| compound | symmetry | system | method | remark | electron effective mass [electron masses] |
|---|---|---|---|---|---|
| monoclinic Pt3TiS8 | No. 12 | - | r2SCAN+rVV10 | doubtful | 0.61 |
| trigonal CdInCsCl6 | No. 149 | - | HSE06 | - | 0.61 |
| monoclinic AuCl3 | No. 14 | pressure: 8 GPa | rev-vdW-DF2 | - | 1.39 |
| tetragonal Sn2PbSrO6 | No. 121 | (100)-plane biaxial strain: -1.5% | PBEsol | - | 0.42 |
| monoclinic Mo2W2Se3Te5 | No. 8 | pressure: 8 GPa | rev-vdW-DF2 | doubtful | 0.40 |
| triclinic InAl3P4S12Se4 | No. 1 | - | PBEsol | - | 0.74 |
| Cs2LiRhF6 | P-3m1 | -2% uniaxial strain along [11-20] | HSE06 | doubtful | 5.94 |
| AlGaSe2Te | R3m | - | v2-sregTM | - | 0.14 |
| monoclinic Ga3Al3S6TeSe2 | No. 8 | (001)-plane biaxial strain: +1% | r2SCAN | doubtful | 0.29 |
| tetragonal In2AgAsS2 | No. 119 | - | r2SCAN | doubtful: the gap is so narrow that the bands may be inverted | 0.05 |
| rhombohedral AlInSc3N5 | No. 160 | - | r2SCAN | - | 0.50 |
| orthorhombic HfScNO2 | No. 24 | (001)-plane biaxial strain: +1% | r2SCAN | - | 0.69 |
| monoclinic C7H7NO2Se4 | No. 14 | with the lattice vectors of C7H7NO2S4 | rMS-RPBEl | - | 2.27 |
| trigonal Zn4Pb3CdSe8 | No. 156 | - | PBEsol | doubtful: the gap is so narrow that the bands may be inverted | 0.81 |
| monoclinic TaCd2N3 | No. 12 | - | r2SCAN | doubtful | 0.84 |
| orthorhombic B4P3As | No. 38 | - | GFN1-xTB (tight binding) | doubtful | 0.44 |